Computed values

UAs2 (P4/nmm); r2SCAN meta-GGA; occupied As 4p band center relative to the Fermi level -2.70 eV